r2SCAN+D3(BJ) run on GaInO3 [Cmc21, orthorhombic], +2% (010) biaxial strain, out-of-plane dimension fixed finished: conduction-band effective mass = 0.23 m0
MACE-MPA-0 (machine-learned potential) run on Al3In3P2Sb3As [P1, triclinic] finished: bulk modulus = 58 GPa
hybrid DFT (HSE06) run on A-Gd2O3, under biaxial strain of -1.6% in the (11-20) plane finished: magnetic moment per atom = 2.80 Bohr magnetons per atom
EAM (force field) run on W7Co6 [R-3m], -2.4% biaxial strain in the (10-10) plane finished: strain energy = 19.64 meV atom⁻¹, avg. in-plane stress (+ = tension) = -9.543 GPa
DFT (LDA) run on AgF2H [R-3m, rhombohedral], under biaxial strain of -1% in the (0001) plane (remark: doubtful) finished: hole effective mass (harmonic mean over directions) = 5.341 m0
MACE-MPA-0+D3(BJ) (machine-learned potential) run on ordered Hf0.5Ti0.5NiSi [R3m, rhombohedral], under biaxial strain of -1% in the (0001) plane finished: strain energy = 2.839 meV atom⁻¹, avg. in-plane stress (+ = tension) = -3.112 GPa
optB86b-vdW run on MgSiO3 [P21/c, monoclinic], under biaxial strain of +1% in the (100) plane finished: conduction-band effective mass = 0.44 m0
PET-OMat-S (machine-learned potential) run on FeAu9Zn2 [P4/mmm] finished: ΔH_f = -0.04 eV per atom